First-principles data

compound, space group, system, functional, remark, result
sapphire (Al₂O₃), -, N–Y defect pair (N_O–Y_Al), HSE06 hybrid DFT, -, transition level above valence band (+1/0) 1.79 eV; transition level below conduction band (+1/0) 6.31 eV; transition level above valence band (0/-1) 3.28 eV; transition level below conduction band (0/-1) 4.83 eV
BaLaAuSeS2, Cmcm, Au vacancy, HSE06 hybrid DFT, further charges may be stable, transition level above valence band (0/-1) 0.04 eV; transition level below conduction band (0/-1) 2.39 eV
rhombohedral F₃Ga, -, Ce incorporated on the Ga sublattice, HSE06 hybrid DFT, -, transition level above valence band (+1/0) 4.45 eV; transition level below conduction band (+1/0) 3.29 eV
Si2N2O, Cmc21, F on O's site next to interstitial H, HSE06 hybrid DFT, the host may rearrange around F_O–H_i(0), transition level above valence band (+2/0) 1.93 eV; transition level below conduction band (+2/0) 4.68 eV; transition level above valence band (0/-2) 5.23 eV; transition level below conduction band (0/-2) 1.38 eV
HfO2, Pca21, Zr on Hf's site next to a vacancy of Hf, PBE0, Zr_Hf–v_Hf(0) has rearranged away from the named sites; the host may rearrange around Zr_Hf–v_Hf(0); the host may rearrange around Zr_Hf–v_Hf(-1); Zr_Hf–v_Hf can rearrange into a lower defect, transition level above valence band (0/-1) 1.98 eV
HfSiO4, I41/amd, interstitial C, HSE06 hybrid DFT, further charges may be stable, transition level above valence band (+2/0) 3.16 eV; transition level below conduction band (+2/0) 4.07 eV; transition level above valence band (0/-1) 4.25 eV; transition level below conduction band (0/-1) 2.98 eV; transition level above valence band (-1/-2) 4.68 eV; transition level below conduction band (-1/-2) 2.56 eV
Na₃NdSc₂Te₆, C2/m, Nd vacancy defect, r²SCAN+rVV10 with HSE06 band edges, further charges may be stable; 4f levels left out, transition level above valence band (+1/-2) 0.50 eV; transition level below conduction band (+1/-2) 1.02 eV; transition level above valence band (-2/-3) 0.65 eV; transition level below conduction band (-2/-3) 0.87 eV
c-BN, -, H–H defect pair (Hᵢ–Hᵢ), PBE0, -, transition level above valence band (+2/0) 2.32 eV
γ-BLiO₂, -, Ge incorporated on the B sublattice, HSE06 hybrid DFT, -, transition level above valence band (+1/-1) 5.93 eV; transition level below conduction band (+1/-1) 3.29 eV; transition level above valence band (-1/-2) 8.51 eV; transition level below conduction band (-1/-2) 0.70 eV; transition level above valence band (-2/-3) 8.68 eV; transition level below conduction band (-2/-3) 0.53 eV
CaP2O6, Cc, "Na on Ca's site, site 4a at 0 0.05 0", r²SCAN with HSE06 band edges, further charges may be stable, transition level above valence band (0/-1) 2.02 eV; transition level below conduction band (0/-1) 5.68 eV
BaLa₂S₅Zn, I4/mcm, "F incorporated on the S sublattice, 4c (0, 0, 0)", HSE06 hybrid DFT, -, transition level above valence band (+1/0) 2.32 eV; transition level below conduction band (+1/0) 0.02 eV
F₂NP, Cmc2₁, F-on-N antisite, HSE06 hybrid DFT, -, transition level above valence band (+1/0) 1.47 eV; transition level below conduction band (+1/0) 6.19 eV
AgC6F5, Cmcm, "O on F's site, site 8g at 0.24 0.4 0.25", r²SCAN+rVV10 with HSE06 band edges, -, transition level above valence band (0/-1) 1.89 eV; transition level below conduction band (0/-1) 2.11 eV
B3 MgTe, -, Te vacancy defect, DD-RSH-CAM, -, transition level above valence band (+2/0) 2.19 eV; transition level below conduction band (+2/0) 1.85 eV; transition level above valence band (0/-1) 3.36 eV; transition level below conduction band (0/-1) 0.68 eV; transition level above valence band (-1/-2) 3.75 eV; transition level below conduction band (-1/-2) 0.28 eV
AlAsSeZn, R3m, Se vacancy defect, HSE06 hybrid DFT, further charges may be stable, transition level above valence band (+2/0) 1.03 eV; transition level below conduction band (+2/0) 1.38 eV; transition level above valence band (0/-2) 2.01 eV; transition level below conduction band (0/-2) 0.40 eV
Bi2Mo3O12, P21/c, interstitial Bi, HSE06 hybrid DFT, -, transition level above valence band (+3/+2) 2.67 eV; transition level below conduction band (+3/+2) 1.01 eV